[r2SCAN+SOC] Sr2Cu2O5 (space group Pbam), +1.2% uniaxial strain along [100]: density of electronic states g(E) within roughly 0.4 eV on either side of the Fermi level = 0.464 states/eV per atom
[GGA-PBEsol] paramontroseite VO2: density of electronic states g(E) within roughly 0.4 eV on either side of the Fermi level = 0.512 states/eV per atom, electron spin polarization in an energy window around EF = 85.89 %, largest single-site spin moment (m_max) = 0.772 μB
[DFT-LDA] Os3O6Br5Cl (space group Fmm2, no. 42): density of electronic states g(E) within roughly 0.4 eV on either side of the Fermi level = 0.680 states/eV per atom
[r2SCAN meta-GGA] Ni5Pd4Fe4 (space group I4/m, no. 87): density of electronic states g(E) within roughly 0.4 eV on either side of the Fermi level = 0.653 states/eV per atom, electron spin polarization in an energy window around EF = -61.27 %, largest single-site spin moment (m_max) = 3.227 μB
[r2SCAN+rVV10] Y4RuNi3 (space group I4/mmm): density of electronic states g(E) within roughly 0.4 eV on either side of the Fermi level = 0.594 states/eV per atom
[optB86b-vdW] Ca2Ag2ZnNi7 (space group Pm): density of electronic states g(E) within roughly 0.4 eV on either side of the Fermi level = 1.040 states/eV per atom
[r2SCAN+SOC] In2Cu9Ge (space group P4/mmm, no. 123): density of electronic states g(E) within roughly 0.4 eV on either side of the Fermi level = 0.294 states/eV per atom
[WC] NiAg2Cu2Ir2 (space group P1), P1 order with 46% unlike pairs: density of electronic states g(E) within roughly 0.4 eV on either side of the Fermi level = 0.883 states/eV per atom
[HSE06 hybrid DFT] AlNi5Mn (space group P4/mmm, no. 123) (remark: not the ground state; doubtful: it relaxed to a cell whose proportions differ from the given one's by over 8%): density of electronic states g(E) within roughly 0.4 eV on either side of the Fermi level = 0.388 states/eV per atom, electron spin polarization in an energy window around EF = -42.51 %, largest single-site spin moment (m_max) = 4.274 μB
[GGA-PBEsol] RhBaSi (space group P213, no. 198), -1% biaxial strain in the (110) plane: density of electronic states g(E) within roughly 0.4 eV on either side of the Fermi level = 0.703 states/eV per atom, strain energy Es = 1.212 meV per atom, mean in-plane stress (negative in compression) = -0.764 GPa
[TASK] AuCoBa2N2 (space group Pmmm, no. 47): density of electronic states g(E) within roughly 0.4 eV on either side of the Fermi level = 0.359 states/eV per atom, largest single-site spin moment (m_max) = 1.650 μB
[GGA-PBEsol] In12Mn (space group Im-3, no. 204): density of electronic states g(E) within roughly 0.4 eV on either side of the Fermi level = 0.501 states/eV per atom, electron spin polarization in an energy window around EF = -15.91 %, largest single-site spin moment (m_max) = 3.508 μB
[GGA-PBEsol] Co7Mo3W2Nb (space group R3m, no. 160), -3.6% biaxial strain in the (0001) plane, other dimensions held: density of electronic states g(E) within roughly 0.4 eV on either side of the Fermi level = 1.118 states/eV per atom, largest single-site spin moment (m_max) = 0.000 μB, strain energy Es = 79.63 meV per atom, mean in-plane stress (negative in compression) = -30.56 GPa
[DFT-LDA] CuCo4Se8 (space group F-43m, no. 216): density of electronic states g(E) within roughly 0.4 eV on either side of the Fermi level = 0.583 states/eV per atom
[GGA-PBEsol] CoGeO3 (space group R32, no. 155), no spin: density of electronic states g(E) within roughly 0.4 eV on either side of the Fermi level = 0.667 states/eV per atom, relative energy (reference: run with ferromagnetic initial moments) = 348.5 meV per Co atom
[mBEEF] Ga8RuU2 (space group P4/mmm, no. 123), +0.8% uniaxial strain along [001] (remark: not the ground state): density of electronic states g(E) within roughly 0.4 eV on either side of the Fermi level = 0.823 states/eV per atom, electron spin polarization in an energy window around EF = 37.30 %
[GGA-PBEsol] TaSr6O8 (space group Fm-3m, no. 225), -3% biaxial strain in the (001) plane: density of electronic states g(E) within roughly 0.4 eV on either side of the Fermi level = 0.297 states/eV per atom, strain energy Es = 18.53 meV per atom, mean in-plane stress (negative in compression) = -6.098 GPa
[OFR2] V2ZrSnSe8 (space group P2/m, no. 10), at 1 GPa: density of electronic states g(E) within roughly 0.4 eV on either side of the Fermi level = 0.521 states/eV per atom, electron spin polarization in an energy window around EF = 62.62 %, largest single-site spin moment (m_max) = 1.342 μB
[r2SCAN meta-GGA] Mo8W2Ta (space group C2/m, no. 12): density of electronic states g(E) within roughly 0.4 eV on either side of the Fermi level = 0.498 states/eV per atom
[HSE06+D3(BJ)] C24H12Cl4N4O2S8 (space group P-1, no. 2): density of electronic states g(E) within roughly 0.4 eV on either side of the Fermi level = 0.063 states/eV per atom
[rev-vdW-DF2] SnMo2ZrSe8 (space group P2/m, no. 10), at 4 GPa: density of electronic states g(E) within roughly 0.4 eV on either side of the Fermi level = 0.433 states/eV per atom
[MS-B86bl] Ga4AgCu3Pt8 (space group Immm, no. 71), at 10 GPa: density of electronic states g(E) within roughly 0.4 eV on either side of the Fermi level = 0.254 states/eV per atom
[SCAN+rVV10] La2MnPt3As4 (space group P-4m2), spins ferromagnetic: density of electronic states g(E) within roughly 0.4 eV on either side of the Fermi level = 0.356 states/eV per atom, electron spin polarization in an energy window around EF = -17.05 %, largest single-site spin moment (m_max) = 3.910 μB
[TM] Al3NiPt2 (space group Ibam, no. 72): density of electronic states g(E) within roughly 0.4 eV on either side of the Fermi level = 0.521 states/eV per atom
[GGA-PBEsol] Y3P2Bi (space group P-3m1, no. 164), at 4 GPa: density of electronic states g(E) within roughly 0.4 eV on either side of the Fermi level = 0.288 states/eV per atom
[HSE12s] Ni3Pt4 (space group R3, no. 146), spins ferromagnetic: density of electronic states g(E) within roughly 0.4 eV on either side of the Fermi level = 0.405 states/eV per atom, electron spin polarization in an energy window around EF = -29.05 %, largest single-site spin moment (m_max) = 1.598 μB
[BEEF-vdW] AgCuNi12Ir2 (space group Cmmm, no. 65): density of electronic states g(E) within roughly 0.4 eV on either side of the Fermi level = 1.430 states/eV per atom, electron spin polarization in an energy window around EF = -45.19 %, largest single-site spin moment (m_max) = 0.655 μB
[r2SCAN+rVV10] pyrite IrO2: density of electronic states g(E) within roughly 0.4 eV on either side of the Fermi level = 0.620 states/eV per atom
[DFT-LDA] MnSe (space group P63/mmc, no. 194), spins up-up-down-down: density of electronic states g(E) within roughly 0.4 eV on either side of the Fermi level = 0.974 states/eV per atom, largest single-site spin moment (m_max) = 2.816 μB, energy relative to the ferromagnetically initialized state = -27.71 meV per Mn atom
[HSE06 hybrid DFT] CaMg2Hf9N3 (space group P-3m1): density of electronic states g(E) within roughly 0.4 eV on either side of the Fermi level = 0.463 states/eV per atom
[r2SCAN+D3(BJ)] Pt5Se9Te (space group Cm, no. 8), -3.6% uniaxial strain along [001], other dimensions held: density of electronic states g(E) within roughly 0.4 eV on either side of the Fermi level = 0.251 states/eV per atom, strain energy Es = 11.99 meV per atom, uniaxial stress σ (positive in tension) = -5.042 GPa
[HSE06 hybrid DFT] Pt4CoFe (space group P21/m, no. 11): density of electronic states g(E) within roughly 0.4 eV on either side of the Fermi level = 0.423 states/eV per atom, electron spin polarization in an energy window around EF = -29.59 %, largest single-site spin moment (m_max) = 3.675 μB